According to DFT-PBEsol, a La_Zr center in Rb₂Ag₂ZrS₂Se₂ in C2 (sublattice concentration 1/4) has an energy of substitution of 1.61 eV.